Simulation summary

According to DFT (PBEsol), GeO4Ti (Pmn21) has a ρ of 5.155 g/cm³, an average nearest-neighbor distance of 1.904 Å, a lattice parameter a of 2.910 Å, a unit-cell parameter b of 9.044 Å, a unit-cell parameter c of 4.516 Å and a ⟨d⟩ from the Ti site to its 6 NNs of 1.951 Å.
At the DFT (PBEsol) level, RuTaAg2 (Imm2) (at 3 GPa) shows a ρ of 13.35 g/cm³, an average nearest-neighbor distance of 2.735 Å and a ⟨d⟩ from the Ru site to its 10 NNs of 2.786 Å.
At the DFT (PBE) level, VMoN2 (R-3m) (remark: doubtful) shows a ρ of 7.686 g/cm³, an average nearest-neighbor distance of 2.088 Å, a lattice parameter a of 2.949 Å, a unit-cell parameter c of 15.05 Å and a ⟨d⟩ from the V site to its 6 NNs of 2.060 Å.
At the DFT (PBEsol) level, TaW3 (Pm-3n) (+1% (110) biaxial strain) shows a ρ of 18.32 g/cm³, an average nearest-neighbor distance of 2.619 Å, a distance from tungsten to the closest atom in its first coordination shell of 2.543 Å, a d_max from W to its first coordination shell of 3.144 Å and a (110) out-of-plane strain of -1.019 %.
At the DFT-LDA level, O5WZr (Amm2) shows a ρ of 6.024 g/cm³, an average nearest-neighbor distance of 1.903 Å, a lattice parameter a of 3.824 Å, a unit-cell parameter b of 3.826 Å, a unit-cell parameter c of 13.38 Å and a ⟨d⟩ from the Zr site to its 6 NNs of 2.098 Å.
At the DFT (PBEsol) level, Co3PdSi4 (R3) shows a ρ of 7.225 g/cm³, an average nearest-neighbor distance of 2.331 Å, a lattice parameter a of 6.324 Å, a unit-cell parameter c of 7.875 Å and a ⟨d⟩ from the Pd site to its 13 NNs of 2.596 Å.
At the DFT (PBEsol) level, BaCaTi2O6 (Pmm2) shows a ρ of 5.009 g/cm³, an average nearest-neighbor distance of 2.029 Å, a lattice parameter a of 3.888 Å, a unit-cell parameter b of 7.766 Å, a unit-cell parameter c of 4.052 Å and a ⟨d⟩ from the Ca site to its 8 NNs of 2.571 Å.
According to r2SCAN meta-GGA, C4Hf3Ta3 (P3m1) has a ρ of 13.18 g/cm³, an average nearest-neighbor distance of 2.199 Å, a lattice parameter a of 3.224 Å, a unit-cell parameter c of 15.77 Å and a mean first-shell distance at the Ta site of 2.213 Å.
According to DFT (PBEsol), Ag3NaS2 (Ibam) has a ρ of 5.035 g/cm³, an average nearest-neighbor distance of 2.401 Å, a lattice parameter a of 6.227 Å, a unit-cell parameter b of 12.27 Å, a unit-cell parameter c of 7.094 Å and a ⟨d⟩ from the Na site to its 4 NNs of 2.724 Å.
At the DFT (PBEsol) level, Mo2Ir (Fm-3m) shows a ρ of 12.03 g/cm³, an average nearest-neighbor distance of 2.583 Å, a lattice parameter a of 5.964 Å and a ⟨d⟩ from the Ir site to its 8 NNs of 2.583 Å.
In the lab, In (distorted ccp, I4/mmm) shows a density of 7.31 g/cm³. At the r2SCAN meta-GGA level, In (indium) (R-3m) shows a ρ of 7.078 g/cm³, an average nearest-neighbor distance of 3.170 Å, a lattice parameter a of 3.607 Å, a unit-cell parameter c of 7.171 Å and a ⟨d⟩ from the In site to its 6 NNs of 3.170 Å.
At the r2SCAN meta-GGA level, Cd3S2Se (R3) shows a ρ of 5.002 g/cm³, an average nearest-neighbor distance of 2.565 Å, a lattice parameter a of 7.317 Å, a unit-cell parameter c of 20.64 Å and a ⟨d⟩ from the Cd site to its 4 NNs of 2.586 Å.